r2SCAN gives In2Ga3P5 in Cm (+2.4% uniaxial strain along [010]) a calculated band gap of 1.53 eV. Experiment gives Ga0.6In0.4P (alloy, F-43m) an optical gap of 1.85 eV (continuous film 3-3.5 nm thick on GaP(111), ion-implanted and annealed, light absorption edge extrapolation).
r2SCAN gives InSO3H in P-1 an E_form of -1.08 eV per atom.
DD-RSH-CAM predicts that CO2 in Pnma has a calculated direct band gap of 12.44 eV.
r2SCAN gives TaSi5CGe5 in P3m1 an average volume per atom of 19.9 Å³ per atom.
PET-OMAD-S (machine-learned potential) gives HfTiSb in P-62m a C44 of 65.71 GPa, a VRH Poisson's ratio of 0.336, a longitudinal sound velocity v_l (polycrystalline) of 4.326 km s⁻¹, a polycrystalline transverse sound velocity of 2.149 km s⁻¹ and a Debye temperature from elastic constants of 266.2 K.
LDA predicts that Mg5MnPt6 in Immm (remark: not the ground state; doubtful: it includes the strain energy of another functional's geometry) has an E_form of -0.72 eV per atom.
LDA gives a 2D slab of Ge2Bi2Se5 a VBM depth below vacuum of 5.61 eV.
PBEsol gives Sr2PbS3 in Immm a calculated band gap of 2.16 eV.